When B2 Ge1 Ta5 (#69) is calculated with r2SCAN, the D(E) averaged from about 0.4 eV below to about 0.4 eV above EF is 0.305 states/eV per atom.

We ran mBEEF on CaV2O5 (Pmmn) and found that its largest local spin magnetic moment μ_spin is 1.040 Bohr magnetons.

When a neutral Cr vacancy (site 2 of 3) in Cr3NbTi2N6 (P3m1) (48-atom cell, from the pure elements) is calculated with SevenNet-0 (machine-learned potential), the formation energy is 0.46 eV.

When TaMo3 (Fm-3m) is calculated with EAM (force field), the average volume per atom is 16.1 Å³ per atom.

We ran MACE-MPA-0 (machine-learned potential) on SrRh2As2 (P21/c) and found that its enthalpy of formation is -0.79 eV/atom.

When Ag2 Te3 Ti1 (#36) is calculated with PBEsol, the average volume per atom is 30.0 Å³ per atom.

When Zn2HfSnO6 (P21/c) is calculated with r2SCAN, the average volume per atom is 11.1 Å³ per atom.

When Cd1 Te2 Zn1 (#1) is calculated with HSE06, the theoretical largest spacing between adjacent energy levels near the Fermi level is 1.802 eV and the theoretical gap between the highest occupied and lowest unoccupied levels is 1.802 eV.

When the (100) surface of Mg2 Rh1 Zr1 (#139) (4.3 Å film) is calculated with HISS, the theoretical E_gap is 0.00 eV.

We ran PBEsol+DMFT on a two-dimensional (2D) nanosheet of Fe2 Ni1 Te2 (#72) (2 layers) and found that its maximum PM-phase persistent d-shell moment is 2.392 Bohr magnetons and its largest equal-time local magnetic moment of any d shell is 2.658 Bohr magnetons.

When the (110) surface of Mo1 Nb1 Pd4 (#47) (6.8 Å film) is calculated with PBEsol, the surface energy σ is 2.15 J/m2.

When the (001) surface of wolframite-type NiMoO4 (P2/c) (4.9 Å film) is calculated with PBEsol (remark: not the ground state), the net magnetization is 0.33 μB/atom.

When a neutral ruthenium vacancy (VRu) (next to 9 Al, 1 Ni and 4 Ru) in Ag1 Al6 Ni1 Ru2 (#38) (30-atom cell, from the pure elements) is calculated with PBEsol, the formation energy is 2.04 eV.

When the (112̄0) surface of N2 Te1 Zr2 (#194) (3.7 Å film) is calculated with PBEsol, the surface energy σ is 1.13 J/m2.

We ran HSE06 on platinum incorporated on the iridium sublattice (PtIr) in As1 Ir1 O1 Y1 (#129) (1 in 8) and found that its D(E) averaged from about 0.4 eV below to about 0.4 eV above EF is 0.254 states/eV per atom.

When the (001) surface of ScBiO3 (Pnma) (11.1 Å film) is calculated with PBEsol, the electron affinity χ is 2.88 eV.